DFT results

- (11-20)-oriented InSb3O6 surface [R-3, no. 148]: band alignment in G0W0 (on r²SCAN's bands) ionisation energy by G0W0 at the most stable face 6.65 eV, electron affinity by G0W0 2.76 eV
- Hf3Fe8Ga [R3m]: r²SCAN shear modulus 81 GPa, Young's modulus 206 GPa